InGeO3 (P-31m), (10-10) surface, 9.2 Å film
functional: r2SCAN meta-GGA
ionization energy: 5.81 eV

InTaO3 (C2/m), (100) surface, 9.5 Å film
functional: DFT (PBEsol)
ionization energy: 5.30 eV

rhombohedral CdIn<sub>4</sub>P<sub>4</sub>Se (#160), (11-20) face, film thickness 8.4 Å
functional: mBEEF
ionization energy: 5.72 eV

Sr2Zn3O5, (010) film, about 8 Å thick (on the ordered crystal's own axes), with Cd for the outermost Zn
functional: r2SCAN meta-GGA
ionization energy: 4.37 eV